1. YbZn11 in I41/amd, No. 141, neutral antisite ytterbium on the zinc sublattice (site 1 of 3), 24-atom cell: HSE06 hybrid DFT DOS near EF (about ±0.4 eV) 0.177 states/eV per atom
2. Sc3Co2In4 in P-6, No. 174: r2SCAN+rVV10 DOS near EF (about ±0.4 eV) 0.523 states/eV per atom, degree of spin polarisation around EF -18.24 %, maximum atom-resolved spin moment 0.948 Bohr magnetons
3. RuIr3 in P63/mmc, No. 194: r2SCAN meta-GGA DOS near EF (about ±0.4 eV) 1.070 states/eV per atom
4. Ta6Zn7 in R-3m, No. 166: DFT (PBEsol) DOS near EF (about ±0.4 eV) 0.568 states/eV per atom